DFT results

Formula & System & Functional & Remark & Binding energy E_b of the rhodium 3d5/2 level with respect to the Fermi energy after calibration to one experimental line [eV] & Rh 3d5/2 core-level shift with respect to the substrate line [eV] \\
\hline
bare Rh(111) & surface Rh atom (bonded to 9 Rh, and to N of the adsorbate; 0.1 Å above the adsorbate-free surface's top heavy atom; one of 4 alike) beside the adsorbed product of the step N2H4 → NH2* + NH2* (N2H4 dissociates at its N-N bond), coverage 1.01 per nm² & RPBE ΔSCF on r2SCAN+rVV10 geometries & the product may have lower forms & 307.13 & -0.09 \\